{"compound": "In2SeS", "space_group": "P4/nmm", "system": "4 + 4 superlattice", "method": "DFT (r2SCAN)", "E_f [eV/atom]": -0.5}
{"compound": "AgAlCl3I", "space_group": "P1, No. 1", "method": "DFT-PBEsol", "mean atomic volume [Å³/atom]": 31}